First-principles data

At the HISS level, the (001) surface plane of SrPtGe [P2$_1$3] (13.2 Å thick) shows a work function of 3.31 eV. At the PET-OMAD-S (machine-learned potential) level, Sc$_2$Hf$_2$BiAs [Imma] shows a transverse speed of sound in a polycrystal of 1.786 km/s and an elastic Debye temperature of 215.2 K. According to DFT (r2SCAN), the (100) surface of Ag3Cu [P4/nmm] (4.3 Å film) has a density of states within about 0.2 eV of the Fermi level of 0.265 states/eV per atom. According to DFT (LDA), Ca$_4$MgAg [P4/mmm] has a density of states within about 0.4 eV of the Fermi level of 0.928 states/eV per atom. According to DFT (LDA), a neutral Hg-on-Te antisite defect in HgTeSe$_2$ [C2/m] (36-atom host supercell, chemical potentials taken from the elemental phases) (remark: doubtful: it includes the strain energy of another functional's geometry) has a formation energy of 0.02 eV. According to hybrid DFT (HSE06), neutral Cu in an interstitial position in RaB$_2$PbO$_6$ [R$\bar{3}$] (30-atom host supercell, chemical potentials taken from the elemental phases) (remark: doubtful: it includes the strain energy of another functional's geometry) has a formation energy of 1.85 eV. According to DFT-PBEsol, PtNi$_2$PdGe$_2$Si$_2$ [I4mm] has a density of states within about 0.4 eV of the Fermi level of 0.297 states/eV per atom and an energy of mixing from PtNi3Ge2Si2 and PtPd3Ge2Si2 in the Pmm2 structure of 20.39 meV/atom. According to hybrid DFT (HSE06), the (110) surface plane of CdHg$_2$Te$_3$ [F222] (4.5 Å thick) (remark: doubtful) has a density of states within about 0.2 eV of the Fermi level of 0.261 states/eV per atom. According to hybrid DFT (HSE06), a neutral Ni-on-Pd antisite defect (next to 4 Fe, 6 Ni and 2 Pd) in Fe$_2$Pd$_3$Ni$_3$ [Pmmm] (cell size N$_{atoms}$ = 32) has a net spin moment of the cell of 41.55 μB and a largest spin moment on one atom of 3.618 μB. At the TM level, Cd$_5$HgTe$_6$ [C2] shows a calculated band gap of 0.65 eV. At the DFT-PBEsol level, substitutional As on the Ti site in ilmenite-type ZnTiO$_3$ [R$\bar{3}$] (1 out of 8) shows a substitution energy of 6.71 eV. According to DFT (r2SCAN), a neutral missing Rh atom (4-fold site) in MnRh$_6$SiAs$_3$ [P$\bar{6}$m2] (cell size N$_{atoms}$ = 33) has a mean outward shift of the defect site's first shell of neighbours of -0.070 Å and a largest shift of a host atom of 0.135 Å.